Calculated properties

With PBEsol + harmonic transition-state theory on rescaled r²SCAN geometries and vibrations, we obtain for H hopping between interstitial positions in tantalum disilicide (P6_222) (slowest diffusion direction, in the (001) plane, tunneling neglected) (remark: not checked against measurements) a log₁₀ D (D in m²/s) at 100 °C of -13.0, a log₁₀ D (D in m²/s) at 400 °C of -10.1, a log₁₀ D (D in m²/s) at 800 °C of -8.7, a diffusion Ea (local Arrhenius slope, 400 °C) of 0.49 eV and a log10 D0 (D0 in m²/s, T = 400 °C) of -6.4.
With r²SCAN + harmonic transition-state theory, we obtain for C migration by the interstitial mechanism in Ta4N5 (I4/m) (on the way C takes a site of N and pushes that atom out, in the fastest direction, along [001]) (remark: not checked against measurements; most of the impurity would be trapped at vacancies, so a measured diffusivity would be lower) a log₁₀ D (D in m²/s) at 100 °C of -46.8, a log₁₀ D (D in m²/s) at 400 °C of -28.4, a log₁₀ D (D in m²/s) at 800 °C of -19.9, a diffusion Ea (local Arrhenius slope, 400 °C) of 3.06 eV and a log10 D0 (D0 in m²/s, T = 400 °C) of -5.5.